Computed values

formula & system & method & remark & smallest bond length between Si of the adsorbate and Nb of the surface [Å] & nearest-neighbor distance from adsorbate Si to surface Si [Å] & smallest bond length between H of the adsorbate and Nb of the surface [Å] & largest Si-H bond length inside the adsorbate [Å] \\
\hline
SiH$_{3}$ adsorbed on Si-terminated NbSi$_{2}$(10-12) precovered with 6.5 Br per nm² & 1.53 nm² cell & rev-vdW-DF2 & the surface itself rearranges & 2.71 & 2.78 & 1.92 & 1.67 \\